At the PBEsol level, the asymmetric 48.2° grain boundary (5 -7 1)/(-1 -1 1) (Σ15) in fluorite AuAl2 (remark: not checked against measurements) shows a grain boundary energy per unit area of 0.85 J m-2. According to RPBE, the asymmetric [110] tilt grain boundary in fcc Cu with misorientation angle 78.6° and boundary planes (0 0 1)/(-7 7 2) (remark: not checked against measurements; a lower structure may exist; may depend on the cell's size) has a grain boundary energy per unit area of 0.55 J m-2. According to RPBE, the [001] symmetric tilt GB Σ25(710) of body-centred cubic Ta (remark: the same calculation in r2SCAN missed its lab check) has a grain boundary energy per unit area of 1.090 J m-2. At the r²SCAN level, the asymmetric tilt GB with tilt axis [110], misorientation angle 45.0° and boundary planes (-2 2 7) and (-5 5 3) in CsCl-type NiAl (remark: not checked against measurements) shows a grain boundary energy per unit area of 1.16 J m-2. According to HSE06, the (011) TB in monoclinic HfO<sub>2</sub> (remark: not checked against measurements; may depend on the cell's size) has a grain boundary energy per unit area of 0.755 J m-2. According to r²SCAN, the Σ9(552)/(-1-12)[1-10] asymmetric tilt GB in fcc Al (remark: this method missed its lab check) has a grain boundary energy per unit area of 0.601 J m-2 and an area-normalised excess volume of 0.39 Å. According to RPBE, the Σ3 asymmetric [1-10] tilt GB with boundary planes (552) and (112) in CsCl-type IrAl (remark: not checked against measurements) has a grain boundary energy per unit area of 1.287 J m-2. According to HSE06, the Σ5 (210)[001] symmetric tilt grain boundary in diamond-cubic C (remark: not checked against measurements) has a grain boundary energy per unit area of 2.916 J m-2. According to PBEsol, the Σ11 (113)[1-10] symmetric tilt grain boundary in rock-salt TiN (remark: not checked against measurements) has a grain boundary energy per unit area of 2.869 J m-2. According to HSE06, the (120) twin boundary in monoclinic ZrO2 (remark: not checked against measurements) has a grain boundary energy per unit area of 1.524 J m-2. At the r²SCAN level, the Σ9 (11 11 -1)/(-1-11)[1-10] asymmetric tilt grain boundary in fcc Rh (remark: this method missed its lab check) shows a grain boundary energy per unit area of 1.309 J m-2 and an area-normalised excess volume of 0.29 Å. According to RPBE, the (21-32) TB in h.c.p. Zr (remark: the same calculation in r2SCAN missed its lab check) has a grain boundary energy per unit area of 0.639 J m-2.